Computed values

* Nb4Pt (space group Fmmm): LDA density of states N(E) averaged over approximately E_F ± 0.4 eV 1.015 states/eV per atom
* Ta4Nb2Mo (space group Cmmm): AM05 density of states N(E) averaged over approximately E_F ± 0.4 eV 0.962 states/eV per atom
* Pt8Ni2ZnHg (space group I4/mmm): HSE density of states N(E) averaged over approximately E_F ± 0.4 eV 0.401 states/eV per atom, spin polarisation near the Fermi level -13.66 %, largest atomic spin magnetic moment 1.359 μ_B
* orthorhombic ordered Ba0.5Sr0.5Mg2Cu2 (space group Cmmm, #65): MS0 density of states N(E) averaged over approximately E_F ± 0.4 eV 0.539 states/eV per atom, ΔE_mix vs. I4/mmm BaMg2Cu2 and I4/mmm SrMg2Cu2 3.868 meV per atom
* orthorhombic ScAlRh2 (space group Immm, #71): r²SCAN density of states N(E) averaged over approximately E_F ± 0.4 eV 0.203 states/eV per atom, highest Γ-point phonon frequency of the simulation cell 339.2 cm-1
* monoclinic ordered Hf0.5Ti0.5Ge0.5Si1.5 (space group C2, #5): GAM density of states N(E) averaged over approximately E_F ± 0.4 eV 0.323 states/eV per atom
* trigonal ordered Hf0.2Ti0.8S0.8Se1.2 (space group P3m1, #156), uniaxially strained by -3.6% along [1-100], zero transverse strain: r2SCAN+rVV10 density of states N(E) averaged over approximately E_F ± 0.4 eV 0.272 states/eV per atom
* monoclinic Zn4TeSeCl4 (space group C2/m, #12): r2SCAN+rVV10 density of states N(E) averaged over approximately E_F ± 0.4 eV 0.072 states/eV per atom
* Sc2FePd (space group P4/mmm): GGA-PBEsol density of states N(E) averaged over approximately E_F ± 0.4 eV 0.496 states/eV per atom, highest Γ-point phonon frequency of the simulation cell 327.0 cm-1
* CsCl-type NiAl: WC density of states N(E) averaged over approximately E_F ± 0.4 eV 0.441 states/eV per atom
* orthorhombic ordered Sr0.5Ca0.5Al2PtPb (space group Amm2, #38): LDA density of states N(E) averaged over approximately E_F ± 0.4 eV 0.334 states/eV per atom
* LuWO4 (space group P2/c), at 15 GPa: BEEF-vdW density of states N(E) averaged over approximately E_F ± 0.4 eV 0.489 states/eV per atom
* trigonal Ti2VRh9 (space group P-3m1, #164): MS-PBEl density of states N(E) averaged over approximately E_F ± 0.4 eV 0.713 states/eV per atom, ΔE_mix vs. Pm-3m TiRh3 and Pm-3m VRh3 -6.983 meV per atom
* cubic ordered BaTa0.5Nb0.5O3 (space group Fm-3m, #225): GGA-PBEsol density of states N(E) averaged over approximately E_F ± 0.4 eV 0.251 states/eV per atom, VRH shear modulus G 97.48 GPa, isotropic Young's modulus in the Voigt–Reuss–Hill (VRH) scheme 249.9 GPa, highest Γ-point phonon frequency of the simulation cell 727.5 cm-1, ΔE_mix vs. Pm-3m BaNbO3 and Pm-3m BaTaO3 -5.341 meV per atom, Poisson's ratio from the Hill-averaged bulk and shear moduli 0.282
* Zn3HgSn8 (space group Pm-3m): r²SCAN (remark: doubtful) density of states N(E) averaged over approximately E_F ± 0.4 eV 0.303 states/eV per atom
* Pb3Ge11 (space group R3m), on the lattice of Sn3Ge11: r²SCAN density of states N(E) averaged over approximately E_F ± 0.4 eV 0.102 states/eV per atom
* orthorhombic Ti6Nb2VZn3 (space group Cmmm, #65), +2.4% equibiaxial strain in (001): vdW-DF-cx density of states N(E) averaged over approximately E_F ± 0.4 eV 1.289 states/eV per atom, strain energy 8.750 meV per atom, mean in-plane stress σ_∥ (positive = tensile) 3.615 GPa
* tetragonal HfAg5 (space group P4/mmm, #123): r²SCAN density of states N(E) averaged over approximately E_F ± 0.4 eV 0.492 states/eV per atom, highest Γ-point phonon frequency of the simulation cell 173.2 cm-1
* trigonal W4Mo2C3Si3 (space group P3m1, #156): r²SCAN density of states N(E) averaged over approximately E_F ± 0.4 eV 0.399 states/eV per atom
* monoclinic ordered Ta5Si0.5Ge0.5 (space group C2/m, #12): rev-vdW-DF2 density of states N(E) averaged over approximately E_F ± 0.4 eV 0.802 states/eV per atom
* tetragonal Fe3N2 (space group I4/mmm, #139): GGA-PBEsol (remark: not the ground state) density of states N(E) averaged over approximately E_F ± 0.4 eV 1.119 states/eV per atom, largest atomic spin magnetic moment 2.065 μ_B
* MnCoAs4 (space group P2/m): HSE density of states N(E) averaged over approximately E_F ± 0.4 eV 0.106 states/eV per atom, spin polarisation near the Fermi level -36.18 %, largest atomic spin magnetic moment 1.077 μ_B
* triclinic CoAgGaSe2S (space group P1, #1): GGA-PBEsol (remark: not the ground state) density of states N(E) averaged over approximately E_F ± 0.4 eV 0.539 states/eV per atom, spin polarisation near the Fermi level -28.35 %, largest atomic spin magnetic moment 1.701 μ_B
* Cs2ZnCl4F (space group P4/mmm): HSE density of states N(E) averaged over approximately E_F ± 0.4 eV 0.622 states/eV per atom, elastic stiffness constant C11 3.61 GPa, elastic stiffness constant C12 20.58 GPa, elastic stiffness constant C13 14.02 GPa, elastic stiffness constant C33 33.80 GPa, elastic stiffness constant C44 13.51 GPa
* hexagonal ordered W0.5Mo0.5C (space group P-6, #174): r2SCAN+SOC density of states N(E) averaged over approximately E_F ± 0.4 eV 0.206 states/eV per atom
* Ni5PtB6 (space group Cm): GGA-PBEsol density of states N(E) averaged over approximately E_F ± 0.4 eV 0.312 states/eV per atom, VRH shear modulus G 78.40 GPa, isotropic Young's modulus in the Voigt–Reuss–Hill (VRH) scheme 209.2 GPa, highest Γ-point phonon frequency of the simulation cell 785.9 cm-1, ΔE_mix vs. R-3m PtB and R-3m NiB -5.900 meV per atom, Poisson's ratio from the Hill-averaged bulk and shear moduli 0.334
* Pd3TeS4Se (space group R3): optB88-vdW density of states N(E) averaged over approximately E_F ± 0.4 eV 0.396 states/eV per atom
* monoclinic WCu4 (space group C2/m, #12): vdW-DF3-opt1 density of states N(E) averaged over approximately E_F ± 0.4 eV 0.449 states/eV per atom
* trigonal Ta2NbRh9 (space group P-3m1, #164): BEEF-vdW density of states N(E) averaged over approximately E_F ± 0.4 eV 0.663 states/eV per atom
* tetragonal Au (space group I4/mmm, #139): LDA (remark: doubtful: it relaxed to a cell whose proportions differ from the given one's by over 8%) density of states N(E) averaged over approximately E_F ± 0.4 eV 0.268 states/eV per atom, direction-averaged Drude plasma frequency 9.383 eV, ⟨ρλ⟩ (orientational average) 8.098 10⁻¹⁶ Ω m² [lab value: Au (Fm-3m): plasma energy 9.1 eV (Drude plasma energy)]
* cubic CuCd2 (space group Fm-3m, #225): GGA-PBEsol density of states N(E) averaged over approximately E_F ± 0.4 eV 0.390 states/eV per atom, highest Γ-point phonon frequency of the simulation cell 183.8 cm-1
* orthorhombic Fe3Cd (space group Cmmm, #65): GGA-PBEsol (remark: doubtful: the cells may differ in a second way, such as a distortion that only some of them made, so their differences needn't come from the stated change) density of states N(E) averaged over approximately E_F ± 0.4 eV 0.924 states/eV per atom, spin polarisation near the Fermi level -37.18 %